When KRb2BiF6 [R3] is calculated with DFT (PBEsol) (remark: doubtful: the cell and its end members may not have kept one structure), the energy of mixing from Rb3BiF6 and K3BiF6 in the R3 structure is 1.043 meV/atom.